[r²SCAN] Zr at the Σ17 (530)/[001] STGB of body-centered cubic Mo, solute coverage of one atom per 0.87 nm² (remark: not checked against measurements): free-surface segregation energy from a substitutional site in bulk Mo (negative if bound) (solute left where the cleavage finds it) = -0.88 eV